When Ga3B2As4Sb (R3m) is calculated with r2SCAN, the volume is 20.0 A^3/atom.